crystal, space group, theory, volume [Å³/atom]
Ir7NiGe4, C2/m, SevenNet-l3i5 (machine-learned potential), 14.5
Pb3SnTe2Se2, C2/m, SevenNet-0 (machine-learned potential), 32.1
LuOH, R-3m, r2SCAN+rVV10, 11.5
Sc4InSnC2, P-6m2, r2SCAN meta-GGA, 18.4
CsAuF6, R-3m, DFT (PBEsol), 18.8
CdZnS2, P-4m2, PET-OMat-S (machine-learned potential), 23.0
MgZn4Se5, I-4, DFT (PBEsol), 23.1
NiCu3, R-3m, r2SCAN+rVV10, 11.0
Lu2S2Te, Immm, PET-OMat-S (machine-learned potential), 28.4
CdSnAs2, Fdd2, r2SCAN meta-GGA, 28.4
MnFe4, P-1, MEAM (force field), 11.8
Zr4NiPtGe2Si2, Cm, PET-OMat-S (machine-learned potential), 17.1
Nb3CoC4, Pm-3m, PET-OMat-S (machine-learned potential), 10.8
Cu2GeSe2Te, Imm2, MACE-MPA-0 (machine-learned potential), 24.0
InAuNiSn, C2/m, DFT (PBEsol), 19.2
Mg2ZrAg2Ga2, C2/m, DFT (PBEsol), 18.8
AlSiS3, P-31m, DFT (PBEsol), 19.0
Nb4Pd3PtGe4, Pm, r2SCAN+SOC, 15.9
In2PAs, Cm, r2SCAN meta-GGA, 27.1
LiAgAlGaS4, I-4, optB88-vdW, 20.9
Y2SbTe, R-3m, PET-OMat-S (machine-learned potential), 29.7
HgBa2CuO4, P4/mmm, r2SCAN meta-GGA, 18.2
Ba4SbI5, C2/m, HSE06 hybrid DFT, 52.3
HfZrSn2S8, P2/m, r2SCAN+rVV10, 22.9